Ca2LaTaO6 (calcium lanthanum tantalum oxide) in R-3, No. 148
functional: HSE06
computed band gap: 5.4 eV